DFT results

| Compound | Space group | Case | Theory | net magnetization [μ_B/atom] |
|---|---|---|---|---|
| TiV2NbO8 | Cmmm | -1.2% biaxial strain in the (100) plane | DFT-r2SCAN | 0.2 |
| BeMnN2 | P63/mmc | - | WC | 0.2 |